Calculated properties

NbHf3Sc2N6 (C2/m) / DFT-r2SCAN / T_vis of a 10 nm film: 54 % / bandwidth of hyperbolic dispersion: 0.16 eV / mean ε2 over 800–2500 nm (interband only, no Drude term): 49
Li2Co3MnO8 (C2/m) / r²SCAN+U shifted to the HSE06 gap / n (E ∥ b, λ = 589 nm): 2.50 / n (λ = 589 nm, E at 21° to a): 2.60 / 589 nm refractive index for polarization 56° off the c-axis: 2.77